First-principles data

| Formula | Symmetry | Theory | Nearest neighbours (As–I) [Å] | Nearest neighbours (Li–I) [Å] | Nearest neighbours (Ag–I) [Å] |
|---|---|---|---|---|---|
| Li2AgAsI6 | R3 | r²SCAN+rVV10 | 2.88 | 2.93 | 2.94 |